DFT results

compound  case  method  remark  ground-state QTAIM charge of Cl [e]  Cl Bader charge (core-hole state, incl. hole charge) [e]  core-hole-induced increase in the adsorbate's Bader electron count (overestimates CT)
α-cristobalite SiO2(101) with 2.4 OSiMe3 and 2.4 OH per nm²  Cl atom (bonded to Si of the surface) of reacted Cl2 (split into CH3Cl (with CH3 from the slab, with no bond to the surface) and Cl (on Si)), coverage 0.61 per nm²  r²SCAN on r²SCAN+rVV10 geometries  one of several forms of this termination; other products may be lower  -0.77  0.02  0.24